First-principles data

* Ag3Al2Mg in P6_3/mmc: r2SCAN shortest Ag–Al bond length 2.63 Å, shortest Mg–Ag bond length 2.89 Å